First-principles data

Formula & Space group & Functional & Result \\
\hline
zircon-type ytterbium arsenate & - & r2SCAN shifted to the HSE06 gap & long-wavelength refractive index 1.72; clamped-ion dielectric permittivity ε(∞) 2.97; refractive index at a wavelength of 589 nm 1.74; birefringence Δn at long wavelengths 0.087; birefringence Δn at 589 nm 0.091; Abbe value 78 \\
K2Co2PdSe4 & Fmmm & r2SCAN shifted to the HSE06 gap & long-wavelength refractive index 2.73; clamped-ion dielectric permittivity ε(∞) 7.44; refractive index at a wavelength of 589 nm 3.50; birefringence Δn at long wavelengths 0.234; birefringence Δn at 589 nm 1.258; direct absorption onset at α = 1 μm⁻¹ 1.79 eV \\
Sr3AsN & Pnma & r2SCAN+rVV10 shifted to the HSE06 gap & long-wavelength refractive index 2.58; clamped-ion dielectric permittivity ε(∞) 6.63; refractive index at a wavelength of 589 nm 2.91; birefringence Δn at long wavelengths 0.029; birefringence Δn at 589 nm 0.056; direct absorption onset at α = 1 μm⁻¹ 1.76 eV \\
osmium oxide pentafluoride (OsOF₅) & Pnma & r2SCAN+rVV10 shifted to the HSE06 gap & long-wavelength refractive index 1.89; clamped-ion dielectric permittivity ε(∞) 3.56; refractive index at a wavelength of 589 nm 1.96; birefringence Δn at long wavelengths 0.173; birefringence Δn at 589 nm 0.187; Abbe value 14 \\